Calculated properties

r²SCAN predicts that a thin (10-10)-oriented layer of Mg5Cu (~9 Å thick ({11-20} of the parent hexagonal lattice), outermost Mg replaced by Zn) has a workfunction of 4.16 eV.

r²SCAN predicts that Sb_{Ge} in tetragonal CdIn2GeAs4 (No. 121) (1/4 substitution) has a calculated energy separation between the highest filled and lowest empty states of 0.000 eV.